DFT results

r²SCAN predicts that IrCu2Al3 in Cmmm has a λe-ph of 0.311 and an electronic mean free path ℓ at room temperature of 14.94 nm. r²SCAN predicts that RuRhGaGe in #216 (with the lattice vectors of RuCoGaGe) has a λe-ph of 0.141 and an electronic mean free path ℓ at room temperature of 19.07 nm.